{"compound": "Co2Ni2AgAl5", "space_group": "P2/m", "system": "at 4 GPa", "method": "GGA-PBEsol", "near-Fermi-level density of states (DOS, window half-width ≈ 0.2 eV) [states/eV per atom]": 0.502}
{"compound": "Pb2TiRuO6", "space_group": "P4/mmm", "method": "TPSS", "near-Fermi-level density of states (DOS, window half-width ≈ 0.2 eV) [states/eV per atom]": 0.284, "degree of spin polarisation around E_F [%]": 7.98, "largest local magnetic moment (spin contribution) [μ_B]": 1.059}
{"compound": "Ba2NiZn3Si2", "space_group": "P3m1", "method": "r²SCAN+rVV10", "near-Fermi-level density of states (DOS, window half-width ≈ 0.2 eV) [states/eV per atom]": 0.414}
{"compound": "IrCoRhAl4", "space_group": "Amm2", "system": "+2% biaxial strain in the (001) plane, other dimensions held", "method": "HSE06 hybrid DFT", "near-Fermi-level density of states (DOS, window half-width ≈ 0.2 eV) [states/eV per atom]": 0.296, "energy relative to the unstrained structure [meV/atom]": 14.26, "average in-plane stress (σ_xx + σ_yy)/2 (tensile > 0) [GPa]": 7.663}
{"compound": "Ti5Ir", "space_group": "P4/mmm", "method": "GGA-PBEsol", "near-Fermi-level density of states (DOS, window half-width ≈ 0.2 eV) [states/eV per atom]": 1.259, "VRH shear modulus G [GPa]": 62.50, "polycrystalline Young's modulus (Hill) [GPa]": 163.6, "ΔE relative to C2/m [meV/atom]": 37.48, "ν_VRH": 0.309, "isotropic aggregate V_P [km s⁻¹]": 5.476}
{"compound": "Co8Ni", "space_group": "I4/mmm", "method": "HSE12s", "remark": "doubtful: it relaxed to a cell whose proportions differ from the given one's by over 8%", "near-Fermi-level density of states (DOS, window half-width ≈ 0.2 eV) [states/eV per atom]": 0.149, "degree of spin polarisation around E_F [%]": 57.10, "largest local magnetic moment (spin contribution) [μ_B]": 2.393}
{"compound": "Heusler TiCu2Al", "method": "LDA (VWN)", "near-Fermi-level density of states (DOS, window half-width ≈ 0.2 eV) [states/eV per atom]": 0.425, "Fermi-surface average of v_F [10⁵ m/s]": 4.947}
{"compound": "Fe7Al2", "space_group": "P-3m1", "system": "pressurized to 2.5 GPa", "method": "OFR2", "near-Fermi-level density of states (DOS, window half-width ≈ 0.2 eV) [states/eV per atom]": 0.708, "degree of spin polarisation around E_F [%]": -19.96, "largest local magnetic moment (spin contribution) [μ_B]": 2.322}